Calculated properties

[r2SCAN with semicore states] reduced-density amorphous InGaZnO4 (ρ = 5.53 g cm⁻³), Zn atom (bonded to 4 O at 1.97 to 2.05 Å), defect-free, quenched sample 3 (remark: such values missed their lab check; a learned potential made the glass): ⁶⁷Zn quadrupole coupling constant (C_Q) = 24.6 MHz